cubic PbSrHfZrO6 (F-43m)
functional: PBE
atomic volume: 14.5 Å3/atom